Task: estimate the RPBE//rev-vdW-DF2 result for the reaction Ru(C2H5)Cl3* → RuCl3* + C2H5* on Ru(0001) (remark: this method puts whole depositions too far uphill).
Answer: reaction energy (each species adsorbed separately) 0.29 eV

Task: estimate the rev-vdW-DF2//r2SCAN+rVV10 result for the reaction MoOCl4 → MoOCl3* + Cl* at a full inhibitor layer of butanal (bound by butanal → C4H7O* + ½ H2; 5.9 per nm²), less one molecule per cell, on pristine Mo(110) (1.54 nm² supercell) (remark: not checked against measurements; a product has no bond to the surface, and might desorb).
Answer: reaction energy (from the separated reactants to the adsorbed products) -1.48 eV

Task: estimate the r2SCAN+rVV10//rev-vdW-DF2 result for the decomposition CH2NC* → CHNC* + H* over Si-terminated IrSi(011), indexed with b < a < c (remark: not checked against measurements).
Answer: reaction energy (each species adsorbed separately) 0.46 eV

Task: estimate the HSE06-D3(BJ)//r2SCAN+rVV10 result for the reaction O-H* + RuO4 → O-RuO3(OH)* at a full inhibitor layer of butylphosphonic acid (bound by BuPO3H2 + OH* → PC4H10O3* + H2O; 3.4 per nm²), less one molecule per cell, on amorphous SiO2 with 4.1 OH per 100 Å² of surface (1.45 nm² supercell) (remark: not checked against measurements; one patch of a glass that a learned potential made; the slab has a lower form).
Answer: reaction energy (from the separated reactants to the adsorbed products) 0.71 eV